Simulation summary

Q: What does PBEsol ΔSCF on r2SCAN+rVV10 geometries give for a surface Si atom (bonded to 3 O and Cl; 1.9 Å below the surface's top heavy atom; one of 4 alike) of α-cristobalite SiO2(101) with 4.9 Cl per nm² (remark: its lab check passed, but had no case like this)?
A: The silicon 2p3/2 ionisation energy referred to the vacuum level and calibrated against one measured line is 108.92 eV and the Si 2p3/2 binding energy shift relative to the substrate peak is 0.15 eV.

Task: estimate the r²SCAN result for an O atom (bonded to 1 In, 2 Ga and 1 Zn; 2.65 Å from the defect) at interstitial H (charge -1; as H on metal; nearest metals Zn at 1.7 Å, Zn at 1.7 Å, Zn at 2.4 Å, Zn at 2.5 Å and Zn at 3.0 Å) in amorphous InGaZnO4 quenched at 270 K/ps (remark: such values missed their lab check; a learned potential made the glass; usually not the lowest form at this charge).
Answer: ¹⁷O quadrupolar coupling constant C_Q -2.35 MHz and ηQ 0.45

Task: estimate the RPBE ΔSCF on r2SCAN+rVV10 geometries result for an N atom (bonded to H and 2 C, and to Ru of the surface) of intact adsorbed HNMe2 on bare Ru(0001) (coverage 0.99 per nm²) (remark: not checked against measurements).
Answer: core-level N 1s binding-energy shift (relative to N bonded to H and 2 C in gaseous HNMe2, after adding the adsorbate-free surface's work function) -0.06 eV

Q: What does optB88-vdW//rev-vdW-DF2 give for the MoO2(CH3)I + H → MoO2I + CH4 reaction with all species adsorbed on Mo(110) (remark: this method puts whole depositions too far uphill; a bond is so stretched that an adsorbate may be little more than its pieces)?
A: The reaction energy relative to isolated adsorbed species, without coadsorbate interactions is 0.10 eV.

Q: What does r2SCAN+rVV10 give for (benzene)(1,3-cyclohexadiene)ruthenium adsorbed on Si(100)-(2×1), with one Cl on each dimer atom (coverage 0.85 per nm², intact) (remark: the gap nearly closes, so it's sensitive to the cell and method)?
A: The Bader charge on the adsorbate (net, positive for electron loss) is 0.06 e and the ΔE_vac on adsorption is -0.25 eV.

Q: What does r2SCAN on HSE06 geometries give for the nitrogen self-interstitial (N_i) in beta-Si3N4 (charge 0, spin 1/2, about Cs symmetry, nucleus: Si with 4 N at 1.70 to 1.71 Å, 2.81 Å from the atom with the most spin)?
A: The Voronoi atomic spin population ρ is 0.006 electrons.

Task: estimate the PBE0-D3(BJ) result for the gas-phase reaction Sn(tBu)4 → SnH(tBu)3 + Me2C=CH2 (remark: not checked against measurements).
Answer: ΔH_298K for the reaction 82.2 kJ/mol and molar reaction entropy Δ_rS_m at 298 K and 1 bar 209 J/(mol K)